DFT results

Li2IrCl6 [R-3], sheet, 2 layers | r2SCAN+rVV10 | electronic DOS in a window of about ±0.2 eV centered on the Fermi energy 0.464 states/eV per atom | spin polarization P close to the Fermi level -86.86 % | largest single-site spin moment (m_max) 0.572 μB
(1 0 0)-oriented UAsS surface [I4/mmm], 5.7 Å slab | LDA | WF 4.3 eV
InBiSb2Ga2Te9 [Cm] | SOGGA (remark: doubtful: it includes the strain energy of another functional's geometry) | E_f -0.1 eV per atom
Sc4AuGa3 [Pmm2], neutral Sc vacancy (next to 1 Au and 6 Ga), 32-atom cell, from the pure elements | PET-OMat-S (machine-learned potential) | formation energy 2.3 eV
TlBeSbCl6 [P3] | r2SCAN | calculated bandgap energy 4.1 eV
Cs2Rb2HgBi2 [R-3m], (11-20) surface, 6.4 Å film | HSE06 | mean nearest-neighbor separation 3.289 Å | separation of the film's two opposite outermost atomic planes 3.610 Å | minimum interatomic distance 2.765 Å
HfFe2Al [P4/mmm], neutral Fe-on-Hf antisite, 32-atom cell, from the pure elements | PBEsol (remark: doubtful: two programs disagree under PBEsol) | formation energy 1.1 eV
LaY2Lu3O9 [Cm], neutral Lu-on-Y antisite (site 1 of 2), 30-atom cell | r2SCAN | average outward relaxation of the first-neighbor shell around the defect -0.040 Å | largest displacement magnitude among host-lattice atoms 0.255 Å
ordered CdS0.4Se0.6 [I-4m2] | r2SCAN | a 4.270 Å | cell length c 30.07 Å
(10-10)-oriented Co3FeY2 surface [P63/mmc], 4.4 Å slab | LDA+SOC | electronic DOS in a window of about ±0.2 eV centered on the Fermi energy 1.386 states/eV per atom | largest single-site spin moment (m_max) 2.271 μB | highest atom-resolved orbital moment m_L in absolute value 0.114 μB
Zn2Cu2Ca3Sb4 [P-3m1], neutral Cu monovacancy, 44-atom simulation cell, with respect to the elemental phases | LDA (remark: doubtful: it includes the strain energy of another functional's geometry) | formation energy 0.2 eV
Rh3NiPt3 [Cmcm] | PET-OMat-S (machine-learned potential) | E_f 0.0 eV per atom
H4Al2Si2O9 [P1], two-dimensional (2D) nanosheet, layer count 1 | rev-vdW-DF2 | cleavage energy E_cl 0.5 J/m^2
Co3PdNi2 [P-6m2] | PBEsol | electronic DOS in a window of about ±0.2 eV centered on the Fermi energy 1.034 states/eV per atom | spin polarization P close to the Fermi level -68.98 % | isotropic shear modulus μ (Hill approximation) 96.80 GPa | modulus of elasticity (Hill average) 254.0 GPa | elastic stiffness coefficient c11 366.0 GPa | elastic stiffness coefficient c12 169.7 GPa
ordered Zr0.5Ti0.5FeIrAl [P-4m2], Pt-for-Fe substitution, 1/8 substitution | r2SCAN | a 4.300 Å | cell length c 6.151 Å | average nearest-neighbor distance at the 14-coordinate dopant site 2.850 Å | atomic volume change ΔΩ/Ω_0 1.834 %
(11-20)-oriented LaBaNO surface [R3m], 5.7 Å slab | HSE06 | calculated bandgap energy 1.4 eV
(11-20)-oriented PdCoGe2Si2 surface [R3m], 4.0 Å slab | vdW-DF-cx | electronic DOS in a window of about ±0.2 eV centered on the Fermi energy 0.516 states/eV per atom
Pd2US4 [C2/c], neutral S-on-Pd antisite, supercell size: 28 atoms | PBEsol | net spin magnetisation per cell 7.999 μB | largest single-site spin moment (m_max) 1.847 μB
(0 1 0)-oriented Ga3NiMg2 surface [Cmcm], 12.7 Å slab | HSE12 | calculated bandgap energy 0.0 eV
SrAs2Se2S2 [P1] | r2SCAN | cell volume per atom 28 A^3/atom
RuNaRb2F6 [Fm-3m], neutral F monovacancy, 30-atom simulation cell, with respect to the elemental phases | r2SCAN | formation energy 5.1 eV
ordered RhNiAs0.5P0.5 [P4mm], Pt-for-Rh substitution (next to 1 P), 1/8 substitution | r2SCAN | electronic DOS in a window of about ±0.4 eV centered on the Fermi energy 0.264 states/eV per atom
L12 GaFe3 [Pm-3m], Ru-for-Ga substitution, 1/8 substitution | r2SCAN | substitution energy 1.9 eV
ordered Mg0.2Cd0.2Zn0.6O [Cm] | HSE06 | calculated widest band gap in the vicinity of the Fermi level 2.347 eV | calculated HOMO-LUMO energy gap ΔE_HL 2.347 eV
Rh2AgSn4 [R-3m], (10-11) surface, 7.3 Å film | HSE06 | calculated bandgap energy 0.0 eV
Ba2Ag4InSn3 [C222], Ge substituting for Sn (5-fold site), 1 in 9 | LDA (remark: doubtful: it includes the strain energy of another functional's geometry) | substitution energy 0.1 eV
In2SbTe [P4/mmm], (110) surface, 12.2 Å film | r2SCAN+D4 | WF 4.4 eV
SnZrMg2O6 [R3], neutral Mg monovacancy (site 1 of 2), supercell size: 40 atoms | HSE06 | calculated widest band gap in the vicinity of the Fermi level 4.522 eV | calculated HOMO-LUMO energy gap ΔE_HL 0.183 eV | net spin magnetisation per cell 2 μB | largest single-site spin moment (m_max) 0.295 μB
SrTa4O11 [P6322], Ge substituting for O (site 3 of 3), 1 in 22 | PBEsol | substitution energy 7.8 eV
HfTi3Cu2 [P4mm], neutral Cu vacancy (13-fold site), 24-atom cell, from the pure elements | PBEsol | formation energy 1.4 eV
ordered V3As0.25P0.75 [Fm-3] | r2SCAN | electronic DOS in a window of about ±0.4 eV centered on the Fermi energy 0.706 states/eV per atom | mixing energy relative to V3P and V3As in the Pm-3n structure 2.595 meV per atom
pyrochlore iridate Ir2Lu2O7, N-for-O substitution (next to 4 Lu), 1/28 substitution | vdW-DF (remark: doubtful: it includes the strain energy of another functional's geometry) | substitution energy 4.7 eV